Compound; Symmetry; Theory; Result
GdHg; #221; DFT-r2SCAN; Gd–Hg nearest-neighbor distance 3.23 Å
Sc3Hf2NbN6; C2/m; DFT-r2SCAN; density of states at the Fermi energy 0.32 per eV per atom
Co₂Ni₄Zr; #139; DFT-r2SCAN; "shear modulus of elasticity 77.7 GPa; Young's modulus 206 GPa; negative ratio of transverse to axial strain 0.32; mass density 8.69 g cm⁻³; incompressibility K 195 GPa; universal elastic anisotropy (AU) 0.36"
LaNa₂PaSe₄; #10; r²SCAN+rVV10; DOS(EF) (with SOC) 0.44 per eV per atom
Pd₁₂Si₆Sr; #166; DFT-r2SCAN; "ε2^inter(0.5 eV) 57; ε2^inter(0.75 eV) 45; ε2^inter(1 eV) 34; ε2^inter(1.25 eV) 24; ε2^inter(1.5 eV) 23; ε2^inter(2 eV) 16"
In₄Mg₅Pd; #123; DFT-r2SCAN; "average Bader volume of Mg 7.5 Å³; average Bader volume of Pd 30.6 Å³; average Bader volume of In 36.1 Å³"
Au₃La₂Si; #25; DFT-r2SCAN; enthalpy of formation -0.89 eV/atom
AgBa₈; #139; DFT-r2SCAN; "Ba 5d partial density of states at the Fermi level per eV per Ba atom 0.70; Ag 4d partial density of states at the Fermi level per eV per Ag atom 0.016"
BaGa₂Mg₉; #141; DFT-r2SCAN; "5p orbital population per Ba atom (occupied states) 6.0; occupied Ba 5p band centre relative to EF -14.15 eV; 4s orbital population per Ga atom (occupied states) 1.7; occupied Ga 4s band centre relative to EF -6.44 eV; 4p orbital population per Ga atom (occupied states) 3.8; occupied Ga 4p band centre relative to EF -2.53 eV"
NpO₆Rb₂Sr₂; #12; r²SCAN+U; "width of the fully spin-polarized energy window below the VBM 0.17 eV; opposite-spin CBM relative to the overall CBM 0.12 eV"
Br₈K₃PbTl₃; #166; r²SCAN+rVV10; "Vzz(K) 0.51 ×10²¹ V/m²; asymmetry parameter η of the K EFG tensor 0.62; absolute value of the nuclear quadrupole coupling constant of potassium 0.741 MHz; highest zero-field quadrupole resonance frequency of the K nuclei 0.393 MHz; Vzz(Tl) 3.24 ×10²¹ V/m²; asymmetry parameter η of the Tl EFG tensor 0.56"
Sr2NiGa; R3m; r²SCAN+rVV10; "mean atoms-in-molecules (AIM) charge on Sr 0.91 e; mean atoms-in-molecules (AIM) charge on Ni -1.06 e; mean atoms-in-molecules (AIM) charge on Ga -0.76 e"